r2SCAN run on tetragonal La2Ni4BiSb3 (No. 115) finished: formation energy = -0.7 eV/atom
r2SCAN run on monoclinic CaAl2GeO6 (No. 15) finished: formation energy = -2.9 eV/atom
r²SCAN+rVV10 run on monoclinic C6H6N2OS2 (No. 4) finished: formation energy = -0.1 eV/atom
r2SCAN run on tetragonal ordered Ba0.5Ca0.5Mg (No. 123) finished: formation energy = -0.1 eV/atom
r2SCAN run on monoclinic LaTiTa3O11 (No. 5) finished: formation energy = -3.3 eV/atom
r²SCAN+rVV10 run on K3Nd3P4S16 (C2/c) finished: formation energy = -1.3 eV/atom
r2SCAN run on tetragonal Zr3Cu4 (No. 139) finished: formation energy = -0.1 eV/atom
r2SCAN run on ZrTi3In2N2 (P3m1) finished: formation energy = -1.2 eV/atom
r2SCAN run on tetragonal BaB2C2 (No. 140) finished: formation energy = -0.3 eV/atom
r²SCAN+rVV10 run on C9H13NO5 (P-1) finished: formation energy = -0.4 eV/atom
r2SCAN run on monoclinic SrB2S4 (No. 9) finished: formation energy = -1.1 eV/atom
r2SCAN run on orthorhombic Ca2PuIr2 (No. 71) finished: formation energy = -0.5 eV/atom
r2SCAN run on trigonal Sr3Au4Zn2In2 (No. 164) finished: formation energy = -0.6 eV/atom
r2SCAN run on Sr2PdPt4Si3 (P-4m2) finished: formation energy = -0.9 eV/atom
r2SCAN run on tetragonal YTiPd6 (No. 123) finished: formation energy = -0.8 eV/atom
r²SCAN+U run on monoclinic AgFeSi2O6 (No. 15) finished: formation energy = -2.3 eV/atom
r2SCAN run on orthorhombic Ca2Ni2Zn (No. 71) finished: formation energy = -0.2 eV/atom
r2SCAN run on rhombohedral Ca3Mg2Cu7 (No. 166) finished: formation energy = -0.1 eV/atom
r2SCAN run on hexagonal Hf3Cu2Zn3 (No. 189) finished: formation energy = -0.2 eV/atom
r2SCAN run on monoclinic BaTiS3 (No. 9) finished: formation energy = -2.0 eV/atom
r²SCAN+rVV10 run on La8Bi3SbTe4 (R-3m) finished: formation energy = -1.6 eV/atom
r²SCAN+rVV10 run on triclinic C2H8Cl3CuN (No. 2) finished: formation energy = -0.5 eV/atom
r²SCAN+rVV10 run on rhombohedral Sr8BiSb3I4 (No. 166) finished: formation energy = -1.6 eV/atom
r²SCAN+U run on MnAl2TiO6 (R3) finished: formation energy = -3.1 eV/atom
r2SCAN run on rhombohedral Ba2TiTaS6 (No. 166) finished: formation energy = -1.9 eV/atom
r²SCAN+rVV10 run on monoclinic C4H16N2O8S2Zn (No. 12) finished: formation energy = -0.7 eV/atom
r2SCAN run on Ce2CoNi2 (C2/m) finished: formation energy = -0.2 eV/atom
r²SCAN+rVV10 run on C15H12N2O2 (Cc) finished: formation energy = -0.1 eV/atom
r2SCAN run on cubic FeCoGaGe (No. 216) finished: formation energy = 0.1 eV/atom
r2SCAN run on monoclinic Li3Cd2AuO6 (No. 12) finished: formation energy = -1.3 eV/atom
r²SCAN+rVV10 run on rhombohedral Bi3Sb (No. 160) finished: formation energy = 0.0 eV/atom
r2SCAN run on Zr3B4 (Immm) finished: formation energy = -0.9 eV/atom